DFT results

With r2SCAN, we obtain for LaPdPt2 (R-3m) a La 5d projected DOS at the Fermi level (states/eV per La atom) of 0.56, a La 4f projected DOS at the Fermi level (states/eV per La atom) of 0.059, a Pd 4d projected DOS at the Fermi level (states/eV per Pd atom) of 0.37 and a Pt 5d projected DOS at the Fermi level (states/eV per Pt atom) of 0.50.